At the r²SCAN level, NbWIr6 (P4/mmm) shows a n(Nb 4d) per atom summed over filled states of 4.1, a DOS-weighted average of E − EF over occupied Nb 4d states of -4.06 eV, a n(W 5d) per atom summed over filled states of 4.8, a DOS-weighted average of E − EF over occupied W 5d states of -4.31 eV, a n(Ir 5d) per atom summed over filled states of 7.9 and a DOS-weighted average of E − EF over occupied Ir 5d states of -3.99 eV.

At the r2SCAN+rVV10 level, monoclinic C20H12CuN2O4 (No. 15) shows a convex hull distance ΔE_hull of 228 meV/atom, a cohesive energy of the solid of 5.48 eV/atom and a calculated density of 1.58 g/cc.